PBEsol ΔSCF on r2SCAN+rVV10 geometries gives a surface Al atom (bonded to 2 F and 3 O, and to Cl of the adsorbate; 3.3 Å below the adsorbate-free surface's top heavy atom) beside intact adsorbed TiCl4 on amorphous Al2O3 with a surface fluorine density of 7.2 nm⁻² (coverage 0.90 × 10¹⁴ cm⁻²) (remark: its lab check passed, but had no case like this; one small patch, and a learned potential made the glass; the surface is metastable, as it has a lower form; partly dissociated, with a bond stretched by over 18%; its calibration, in a metal, may not carry over; a bond of the surface opens) an Al 2p3/2 core ionization energy (relative to the vacuum level of the surface with no adsorbate, calibrated using one experimental peak) of 81.31 eV.